When the reaction AlEt3 → C6H14Al* + H* (by C-H scission; AlEt3 = triethylaluminium) on bare Cu(111) (0.88 nm² cell) is calculated with r2SCAN+rVV10 (remark: crowded by its periodic images), the Bader charge of the reacting Cu atom at the transition state is 0.18 e, the Bader charge of the reacting C atom at the transition state is -0.79 e and the Bader charge of the reacting H atom at the transition state is -0.26 e. When the reaction Ru(EtCp)2 → C14H17Ru* + H* (by C-H scission, and then H2O leaves to the gas; Ru(EtCp)2 = bis(ethylcyclopentadienyl)ruthenium) at a full inhibitor layer of acetic acid (bound by AcOH + OH* → C2H3O2* + H2O; 5.6 per nm²), less one molecule per cell, on Cu$_{2}$O(100) with 5.6×10¹⁴ cm⁻² bridging OH (copper native oxide model) (1.43 nm² cell) is calculated with r2SCAN+rVV10, the Bader charge of the reacting Cu atom at the transition state is 0.60 e, the Bader charge of the reacting O atom at the transition state is -1.21 e, the Bader charge of the reacting C atom at the transition state is -0.42 e and the Bader charge of the reacting H atom at the transition state is 0.43 e.